Simulation summary

Formula; Symmetry; Case; Theory; Remark; Result
U3As2P; P-3m1; -; r²SCAN; the crystal is unstable; negative of the reaction energy with ice 1.94 eV per molecule
UNSe; Cmce; -; r²SCAN; the crystal is unstable; negative of the reaction energy with ice 1.36 eV per molecule
UPtGe; Imm2; -; r²SCAN; -; negative of the reaction energy with ice 1.96 eV per molecule
U3ZrSb5; P63/mcm; -; r²SCAN; -; negative of the reaction energy with ice 2.29 eV per molecule
U2SbN2; I4/mmm; -; r²SCAN; -; negative of the reaction energy with ice 1.19 eV per molecule
URuB4; Pbam; -; r²SCAN; -; negative of the reaction energy with ice 1.63 eV per molecule
UPS; P4/nmm; species: ice, start: crystal; PBE; -; "negative of the reaction energy with ice 0.41 eV per molecule; first-step gravimetric water uptake from ice, relative to the starting solid 6.0 %"
U3P3S; R-3; -; r²SCAN; the crystal is unstable; negative of the reaction energy with ice 3.43 eV per molecule
uranium antimonide; R-3m; -; r2SCAN+rVV10; -; negative of the reaction energy with ice 3.05 eV per molecule
UPtAs; P63/mmc; -; r²SCAN; -; negative of the reaction energy with ice 1.95 eV per molecule
U3ZrN4Se2; P-3m1; -; r²SCAN; the crystal is unstable; negative of the reaction energy with ice 1.20 eV per molecule
U3As2N3; P3m1; -; r²SCAN; the crystal is unstable; negative of the reaction energy with ice 1.33 eV per molecule
USeS; Pnma; species: ice, start: crystal; PBE; -; "negative of the reaction energy with ice 0.21 eV per molecule; first-step gravimetric water uptake from ice, relative to the starting solid 1.3 %"
UNi2P2; I4/mmm; -; r²SCAN; the crystal is unstable; negative of the reaction energy with ice 1.10 eV per molecule
U3Cu4P4N2; I4/mmm; -; r²SCAN; -; negative of the reaction energy with ice 1.11 eV per molecule
U2BiSb; R-3m; -; r2SCAN+rVV10; -; negative of the reaction energy with ice 3.18 eV per molecule